Calculated properties

## monoclinic HfO2 (P21/c), Se on O's site, on the O site with 4 Hf neighbours at a mean 2.20 Å, net spin 1 μB at charge +5 and 0 μB at charge +4
DD-r2SCAN results
remark: it has rearranged away from the named sites; one charge is never the lowest (negative U); an unsure charge correction; the host also self-traps holes; such values missed their lab check
vertical photoionization energy for hole emission from charge state +5: 1.42 eV